Computed values

Ru(acac)2(CO)2 adsorbed on Ru(10-15) precovered with 5.9 Si per nm², 1.69 nm² cell, acac: acetylacetonate
functional: RPBE//rev-vdW-DF2
remark: the same calculation in rev-vdW-DF2 missed its lab check on clean surfaces; an adsorbed state may be short-lived; the clean surface was searched harder than the layer
change in adsorption energy from the clean surface (positive if weaker): 1.23 eV

CO adsorbed on a (110) molybdenum surface already carrying 2.3 acetylacetonate groups per square nanometer, 1.75 nm² cell, acac: acetylacetonate
functional: optB88-vdW//rev-vdW-DF2
remark: the same calculation in rev-vdW-DF2 missed its lab check on clean surfaces; the layer has a lower arrangement that the search missed; the clean surface's cell may differ in width
change in adsorption energy from the clean surface (positive if weaker): 0.06 eV